With r2SCAN meta-GGA, we obtain for the (001) surface of orthorhombic SrCu₄S₃ [Cmcm] (Cu termination above S, from the bulk band edges) an electron affinity of 4.93 eV.
Calculations on the (100) surface of orthorhombic Cr₂IrB₂ [Pnnm] (Cr termination above IrB₂) with r2SCAN meta-GGA yield an outer atoms move out from slab middle (Cr) of 0.02 Å.